Simulation summary

Compound	Space group	System	Functional	Shortest B–Si bond length, q = -3 [angstrom]	off-centre displacement of the B atom at charge -3 [angstrom]
Si2ON2	Cmc21	B on O's site	DFT (r2SCAN)	1.83	0.68